{"compound": "Sr₆Nb₂O₁₁", "space_group": "P1", "method": "HSE06", "calculated least direct gap [eV]": 5.12}
{"compound": "Pd7Ag", "space_group": "Fm-3m", "method": "r²SCAN", "shear modulus [GPa]": 53, "Young's modulus [GPa]": 145}
{"compound": "Sc₄GeTe₄", "space_group": "C2/m", "method": "r2SCAN+rVV10", "remark": "without scattering by electrons", "lattice thermal conductivity along a at 300 K by the Boltzmann equation in r2SCAN [W/(m K)]": 4.41, "lattice thermal conductivity along b at 300 K by the Boltzmann equation in r2SCAN [W/(m K)]": 6.99, "lattice thermal conductivity along c at 300 K by the Boltzmann equation in r2SCAN [W/(m K)]": 4.42, "mean lattice thermal conductivity with one isotope of each element at 300 K by the Boltzmann equation in r2SCAN [W/(m K)]": 5.42, "lattice thermal conductivity in its best direction at 300 K by the Boltzmann equation in r2SCAN [W/(m K)]": 6.99}
{"compound": "zinc-blende cadmium selenide", "system": "temperature: 150", "method": "Boltzmann equation in r2SCAN+rVV10", "mean lattice thermal conductivity at 150 K by the Boltzmann equation in r2SCAN [W/(m K)]": 18.66, "lattice thermal conductivity in its worst direction at 150 K by the Boltzmann equation in r2SCAN [W/(m K)]": 18.66, "ratio of the best direction's lattice thermal conductivity to the worst's at 150 K by the Boltzmann equation in r2SCAN": 1.00, "mean width of the phonons, as a share of their frequency, at 150 K by the Boltzmann equation in r2SCAN [%]": 1.06}
{"compound": "Sc₄Pd₃Cu", "space_group": "P4/mmm", "method": "r²SCAN", "bulk modulus [GPa]": 115}
{"compound": "LaCu₉Ga₂", "space_group": "I4₁/amd", "method": "r²SCAN", "phonon-limited resistivity at 300 K along the best direction in r2SCAN [μΩ cm]": 27.27}
{"compound": "NiGeTeO₆", "space_group": "P312", "system": "start: r²SCAN", "method": "spin-polarised G₀W₀@r2SCAN (with r2SCAN+U's spin-orbit coupling added)", "band gap by G0W0 from r2SCAN with spin-orbit coupling [eV]": 3.85, "splitting of the conduction edge between the spins by G0W0 from r2SCAN with spin-orbit coupling [eV]": 0.00, "margin from the conduction edge up to the lowest empty d level by G0W0 from r2SCAN with spin-orbit coupling [eV]": 1.24}
{"compound": "InAl₂F₉", "space_group": "P-3c1", "method": "a fit to the RPA's screening (on r2SCAN's bands)", "inverse range of the screening [Å⁻¹]": 1.46}
{"compound": "Li₂Ga₇", "space_group": "Cm", "method": "r²SCAN", "electronic permittivity": 25.61, "lowest optical vibration at Γ [cm⁻¹]": 68, "highest vibration at Γ, with the longitudinal shift [cm⁻¹]": 382}
{"compound": "ScAsS(100) slab", "space_group": "Pnma", "method": "r²SCAN", "surface energy [J/m²]": 0.6}
{"compound": "CuPt-ordered GaAlAs₂", "method": "HSE06+D3", "volume [Å³ per atom]": 22}
{"compound": "Tb₂Co₃Ge₅", "space_group": "Ibam", "system": "wavelength: 633, thickness: 10", "method": "PBEsol", "mean absorption of a small sphere in water from 400 to 700 nm [μm² per μm³]": 11.2, "mean absorption of a small sphere in water from 700 to 1350 nm [μm² per μm³]": 5.9, "mean ε2 of the transitions between bands from 800 to 2500 nm": 27.4}
{"compound": "BiIn₂S₄", "space_group": "Imma", "method": "G₀W₀@r2SCAN", "narrowing of the bands at the Fermi level by G0W0 from r2SCAN [%]": -7, "occupied bandwidth by G0W0 from r2SCAN [eV]": 8.22, "quasiparticle weight Z at the Fermi level by G0W0 from r2SCAN": 0.69}
{"compound": "MoO(PO4)", "space_group": "P4/n", "method": "r2SCAN+rVV10", "bulk modulus [GPa]": 67}
{"compound": "Y2Ti2Co15", "space_group": "R-3m", "method": "r²SCAN", "shear modulus [GPa]": 67, "Young's modulus [GPa]": 176}
{"compound": "Hf₂ZrSiO₈", "space_group": "I-42m", "method": "HSE06", "highest vibration at Γ, without the longitudinal shift, in HSE06 [cm⁻¹]": 856, "strength of the strongest infrared line in HSE06 [km/mol per formula unit]": 3823, "strength per volume of all the infrared lines in HSE06 [km/mol per Å³]": 97.70, "share of the strongest infrared line in the strength of all, in HSE06 [%]": 31, "frequency of the strongest infrared line in HSE06 [cm⁻¹]": 604}